fluorite-type Cl2Sr, (211)-oriented surface / r2SCAN meta-GGA / γ_surf 0.35 J m-2
Fe6MoTi2 (P-3m1, no. 164), (10-10)-oriented surface / r2SCAN meta-GGA / γ_surf 2.60 J m-2
K14O16P4Se2Te (P1, no. 1), (10-1)-oriented surface / r2SCAN meta-GGA / γ_surf 0.24 J m-2
As4CrV3Zr4 (P21/m, no. 11), (010)-oriented surface / r2SCAN meta-GGA / γ_surf 1.91 J m-2
FeCoAl2 (Imma), (103) surface / r2SCAN meta-GGA / γ_surf 2.28 J m-2
B4F16LiRb3 (Pm, no. 6), (110)-oriented surface / r2SCAN meta-GGA / γ_surf 0.17 J m-2
Ti2CoNi (Pm-3m), (111) surface / r2SCAN meta-GGA / γ_surf 2.29 J m-2
Fe5Co2Al7 (P2/m), (102) surface / r2SCAN meta-GGA / γ_surf 2.35 J m-2